Crystal	Symmetry	System	Method	Result
Sn2Si2Ge3	Cm	-	optB88-vdW	calculated occupied-unoccupied gap 0.000 eV
(001)-oriented ScZr2Bi surface	Cmcm	8.5 Å film	r2SCAN	surface formation energy 1.42 J m⁻²